Compound & Symmetry & Theory & Bulk modulus B$_0$ [GPa] & measured \\
\hline
indium telluride In$_5$Te$_6$ & R-3m & r2SCAN+rVV10 & 35 & - \\
hexagonal cuprous ferrite & - & r2SCAN+U & 159 & CuFeO2 (delafossite, R-3m): bulk modulus = 156 GPa (powder, 3rd-order Birch-Murnaghan fit, high-pressure XRD) \\
Dy2NiCu3Si4 & P-4m2 & r2SCAN & 133 & - \\
GeSbS & P2221 & r2SCAN+rVV10 & 26 & - \\
RuSeTe & P2$_1$3 & r2SCAN+rVV10 & 137 & - \\
ScIn3S6 & R3 & r2SCAN & 84 & - \\
tantalum vanadium oxide TaVO$_4$ & I4$_1$md & r2SCAN+U & 231 & - \\
lanthanum iridium silicide LaIrSi$_3$ & I4mm & r2SCAN & 129 & - \\